Al6 Nb1 Ta1 in No. 123, mercury-on-aluminum substitution (next to 8 Al and 4 Ta), substitution level 1/24 by GGA-PBE → lattice constant a 3.876 Å, lattice constant c 8.637 Å, mean distance from the doped site to its 12 nearest neighbours 2.885 Å, change in volume per atom 1.575 %
RuRhAl2 in P4/mmm, (110) surface, 8.4 Å film by r²SCAN → work function 4.71 eV
Al1 As3 Ga2 in No. 8 by GGA-PBEsol → theoretical smallest direct gap 0.726 eV
LiSiNO in Pca21, (100) surface, 5.2 Å film by rev-vdW-DF2 → electron affinity 2.66 eV
HfSnO4 in P2/c by r²SCAN (remark: doubtful: it includes the strain energy of another functional's geometry) → formation energy -2.84 eV/atom
Co1 Si3 Th1 in No. 107, neutral cobalt vacancy, 25-site supercell by r²SCAN → density of states within about 0.4 eV of the Fermi level 0.372 states/eV per atom
InGa3As2Sb2 in Pm, neutral As vacancy (next to 3 Ga and 1 In), 32-atom cell, from the pure elements by PBE+D3(BJ) (remark: doubtful: it includes the strain energy of another functional's geometry) → formation energy 1.83 eV
InBi in P4/nmm, (001) surface, 14.6 Å film by PW91 (remark: doubtful: it includes the strain energy of another functional's geometry) → surface energy 0.15 J/m2
Janus SnSSe in P3m1, sheet, 4 layers by PBEsol+D3(BJ)+SOC (remark: doubtful) → electron affinity 5.92 eV
In3AlGa2P3As3 in P31m by GGA-PBE → density 4.586 g/cm³, mean distance to the nearest neighbour 2.503 Å, lattice constant a 7.125 Å, lattice constant c 6.823 Å, mean distance from Ga to its 4 nearest neighbours 2.484 Å, mean distance from Al to its 4 nearest neighbours 2.470 Å
Li2 Nb1 O6 Ta1 in No. 148 by MACE-MPA-0 (machine-learned potential) (remark: without LO-TO splitting) → highest zone-center phonon frequency 883 cm-1
B2 Co1 Ni1 in No. 31 by GGA-PBEsol → volume 7.7 Å³/atom
Hf3 Mo8 Zr1 in No. 160, neutral hafnium vacancy (next to 3 Hf, 12 Mo and 1 Zr), 36-site supercell by GGA-PBEsol → density of states within about 0.4 eV of the Fermi level 0.726 states/eV per atom
Be2 Ge1 Li1 Pb1(100) surface in No. 129, film thickness 7.9 Å by GGA-PBEsol → work function 3.76 eV
Ti3AlCrN5 in Cm by GGA-PBEsol → density of states within about 0.4 eV of the Fermi level 0.328 states/eV per atom, spin polarisation near the Fermi level -13.96 %, largest spin moment on one atom 1.151 μB, energy of mixing from Ti3Cr2N5 and Ti3Al2N5 in the C2/m structure -11.55 meV/atom
Ba3Al3SiGe2 in R32 by GGA-PBE → lattice constant a 7.548 Å, lattice constant c 15.54 Å